Calculated properties

crystal  functional  molecular adsorption energy (positive if bound) [eV]  hydrogen transfer barrier [eV]  binding energy of the dissociated state [eV]  dissociation exothermicity [eV]
strained Ge(100) (ε = −1%) with CH3SH adsorbed at a Sn–Ge surface dimer  PySCF (PBE-D3)  0.694  0.271  1.68  0.986
(GeH3)2NH at a Si–Ge heterodimer on Si(100)  PySCF (PBE0-D3)  1.73  0.784  2.68  0.942
(CH3)2AsH adsorbed on a Si–Ge dimer of the Si(100) surface under +2% strain  PySCF (PBE-D3)  1.32  0.478  2.37  1.05
strained Si(100) (ε = −2%) with (CH3)2PH adsorbed at a Si–Si surface dimer  PySCF (PBE-D3)  1.65  0.590  2.55  0.900
(CH3)(SiH3)PH adsorbed on a Si–Ge dimer of the Si(100) surface under −3% strain  CCSD(T) embedded in MP2  1.54  0.819  2.59  1.05